Calculated properties

Within DFT (r2SCAN), C14 Laves phase ScTc2 (P63/mmc) is found to have a magnetic moment of 0.00 μB per atom. wurtzite-stannite Cu2ZnGeS4 was studied in r²SCAN+rVV10, where its theoretical Kane energy of the transition across the least direct gap equals 0.89 eV.